I41/a CaWO4(001) on I41/a SrMoO4(001) by r2SCAN+rVV10 -> work of separation W_sep 1.44 J m-2, shortest nearest-neighbor distance across the interface 2.43 Å, potential step due to the interface dipole 0.493 eV
monoclinic Ga₂O₃(100)/SiGe(110) stack by r2SCAN+rVV10 -> work of separation W_sep 0.361 J m-2, shortest nearest-neighbor distance across the interface 1.77 Å, potential step due to the interface dipole -0.392 eV
LiI(100)/InGaZnO₄(112̄0) stack, lattice match 2 by r2SCAN+rVV10 -> work of separation W_sep 0.818 J m-2, shortest nearest-neighbor distance across the interface 1.83 Å, potential step due to the interface dipole -0.00739 eV
NaBr(100)/CsS(101) stack, lattice match 3 by r2SCAN+rVV10 -> work of separation W_sep 0.181 J m-2, shortest nearest-neighbor distance across the interface 2.88 Å, potential step due to the interface dipole 0.983 eV
Fm-3m KF(100) on R-3 MnTiO3(0001) by r2SCAN+rVV10 -> work of separation W_sep 0.725 J m-2, shortest nearest-neighbor distance across the interface 2.11 Å, potential step due to the interface dipole -1.54 eV
Fm-3m Na2Se(110) on Pm-3m Ca3SnO(110) by r2SCAN+rVV10 -> work of separation W_sep 0.784 J m-2, shortest nearest-neighbor distance across the interface 2.87 Å, potential step due to the interface dipole 0.237 eV
Ag(111)/cubic ZnS(111)A stack by r2SCAN+rVV10 (remark: this method failed a lab check: work of separation) -> work of separation W_sep 0.896 J m-2
In(110)/AlGaN₂(100) [wurtzite (11-20)] stack by r2SCAN+rVV10 (remark: this method failed a lab check: work of separation) -> work of separation W_sep 1.25 J m-2
Ba₅Ta₄O₁₅(0001)/CsF(100) stack by r2SCAN+rVV10 -> work of separation W_sep 0.665 J m-2, shortest nearest-neighbor distance across the interface 2.57 Å, potential step due to the interface dipole 0.702 eV
KNbO₃(010)/GaAs(110) stack by r2SCAN+rVV10 -> work of separation W_sep 0.906 J m-2, shortest nearest-neighbor distance across the interface 1.98 Å, potential step due to the interface dipole -1.08 eV
ScAs(100)/ZnO(112̄0) stack by r2SCAN+rVV10 (remark: this method failed a lab check: work of separation) -> work of separation W_sep 2.34 J m-2
TiN(100)/cubic NbN(100) stack, lattice match 2 by r2SCAN+rVV10 -> work of separation W_sep 1.26 J m-2, shortest nearest-neighbor distance across the interface 2.41 Å, ΔΦ (TiN relative to NbN) -0.0240 eV
Ta₄AlC₃(0001)/AlN(112̄0) stack, lattice match 3 by r2SCAN+rVV10 (remark: this method failed a lab check: work of separation) -> work of separation W_sep 2.49 J m-2
BaSnO₃(110)/AgAlO₂(101̄0) stack by r2SCAN+rVV10 -> work of separation W_sep 0.920 J m-2, shortest nearest-neighbor distance across the interface 1.97 Å, potential step due to the interface dipole -0.758 eV
PrCd(100)/NaCl(100) stack by r2SCAN+rVV10 (remark: this method failed a lab check: work of separation) -> work of separation W_sep 0.765 J m-2
Pm-3m KTaO3(110) on Pnma CaSnO3(001), fit 2 by r2SCAN+rVV10 -> work of separation W_sep 2.88 J m-2, shortest nearest-neighbor distance across the interface 2.00 Å, potential step due to the interface dipole 0.197 eV
P-6m2 MoC(10-10) on Pm-3m BaSnO3(100) by r2SCAN+rVV10 (remark: this method failed a lab check: work of separation) -> work of separation W_sep 1.86 J m-2
KMgF₃(100)/FeP₂(101) stack by r2SCAN+rVV10 -> work of separation W_sep 0.494 J m-2, shortest nearest-neighbor distance across the interface 2.56 Å, potential step due to the interface dipole -0.680 eV
P42/mnm RuO2(110) on Fm-3m HfN(100) by r2SCAN+rVV10 -> work of separation W_sep 4.14 J m-2, shortest nearest-neighbor distance across the interface 2.05 Å, ΔΦ (RuO₂ relative to HfN) 3.34 eV
RuO₂(100)/TiO₂(110) [P4₂/mnm] stack, lattice match 4 by r2SCAN+rVV10 (remark: this method failed a lab check: work of separation) -> work of separation W_sep 0.375 J m-2
film of Fe(110) on Mg₂SiO₄(100) (olivine type) by r2SCAN+rVV10 (remark: this method failed a lab check: a work of adhesion's change between two substrates) -> work of separation W_sep 1.13 J m-2, adhesion work (no more than twice the surface energy of the metal) 1.13 J m-2, contact angle θ 127 degrees
CaZrO₃(010)/LaSF(001) stack by r2SCAN+rVV10 -> work of separation W_sep 1.26 J m-2, shortest nearest-neighbor distance across the interface 2.41 Å, potential step due to the interface dipole -1.39 eV
SrS(100)/ferroelectric orthorhombic ZrO₂(110) stack by r2SCAN+rVV10 -> work of separation W_sep 0.877 J m-2, shortest nearest-neighbor distance across the interface 2.46 Å, potential step due to the interface dipole -0.370 eV
K(110)/YRh₂(110) stack, lattice match 3 by r2SCAN+rVV10 -> work of separation W_sep 1.16 J m-2, shortest nearest-neighbor distance across the interface 3.28 Å, ΔΦ (K relative to YRh₂) -1.76 eV
Nb₂O₅(111)/Ta₂O₅(111) stack, lattice match 2 by r2SCAN+rVV10 -> work of separation W_sep 2.20 J m-2, shortest nearest-neighbor distance across the interface 2.01 Å, potential step due to the interface dipole -0.126 eV
CdF₂(111)/PbTi₃O₇(001) stack by r2SCAN+rVV10 -> work of separation W_sep 1.26 J m-2, shortest nearest-neighbor distance across the interface 1.99 Å, potential step due to the interface dipole -0.600 eV
hexagonal BN(0001)/ErNiSb(110) stack by r2SCAN+rVV10 -> work of separation W_sep 0.403 J m-2, shortest nearest-neighbor distance across the interface 3.08 Å, potential step due to the interface dipole -0.819 eV
LiI(100)/SnF₃(100) stack by r2SCAN+rVV10 -> work of separation W_sep 0.420 J m-2, shortest nearest-neighbor distance across the interface 1.89 Å, potential step due to the interface dipole -0.135 eV
KMgF₃(110)/ZrOS(110) stack by r2SCAN+rVV10 -> work of separation W_sep 1.19 J m-2, shortest nearest-neighbor distance across the interface 2.10 Å, potential step due to the interface dipole -1.16 eV
rhombohedral Al₂O₃(0001)/RbHoSe₂(0001) stack, lattice match 2 by r2SCAN+rVV10 -> work of separation W_sep 0.405 J m-2, shortest nearest-neighbor distance across the interface 2.76 Å, potential step due to the interface dipole 1.34 eV
RbCl(100)/SrO(100) stack by r2SCAN+rVV10 -> work of separation W_sep 0.270 J m-2, shortest nearest-neighbor distance across the interface 3.10 Å, potential step due to the interface dipole -0.337 eV
Cd(0001)/K₂Te(110) stack, lattice match 2 by r2SCAN+rVV10 (remark: this method failed a lab check: work of separation) -> work of separation W_sep 0.476 J m-2